DFT results

Compound  Symmetry  System  Functional  Remark  Computed band gap [eV]  measured
CeCuOS  P4/nmm  -  optB86b-vdW  -  0.00  -
Fe8N  -  (101)-cut slab, thickness ~8 Å, Al replacing the outermost Fe atoms  hybrid DFT (HSE06)  -  0.00  -
InGa2AlO6  R-3  (11-20) surface, 5.2 Å film  hybrid DFT (HSE06)  -  3.71  -
S3Ta2(110) slab  No. 11  d_slab = 11.4 Å  hybrid DFT (HSE06)  doubtful: the gap is so narrow that the bands may be crossed or inverted  0.14  -
Y2O3 (yttrium(III) oxide)  No. 12  -  DFT (PBEsol)  -  4.13  Y2O3 (Ia-3): band gap 5.6 eV (approximate)
AlPo2Tl(101) slab  No. 140  d_slab = 10.7 Å  HSE12  -  1.38  -
Co2IrW(110) slab  No. 63  d_slab = 9.1 Å  hybrid DFT (HSE06)  -  0.00  -
CuLaRuY  No. 216  -  WC  -  0.00  -
Rh2SiTi(100) slab  No. 139  d_slab = 3.9 Å  DFT (PBEsol)  -  0.00  -
ZrTeSe  Cm  -  hybrid DFT (HSE06)  -  0.00  -
AuFeSb4(010) slab  No. 14  d_slab = 6.4 Å  hybrid DFT (HSE06)  -  0.00  -
HfZrPtSe6  Cm  -  optB86b-vdW  -  0.62  -
C3Si5  No. 156  -  hybrid DFT (HSE06)  -  0.00  -
Ag4Bi3Ca4Sb  No. 6  -  r2SCAN+D3(BJ)-ATM  doubtful: so small a gap may close between the k-points  0.02  -
Br3ClPdTl2(010) slab  No. 38  d_slab = 20.2 Å  hybrid DFT (HSE06)  -  2.17  -
As2GaIn(110) slab  No. 26  d_slab = 3.6 Å  hybrid DFT (HSE06)  -  2.31  Ga0.5In0.5As (alloy, F-43m): band gap 0.72 eV (polycrystal, 300 K, direct, n = 5e16 to 2.5e18 cm-3, photoconductivity)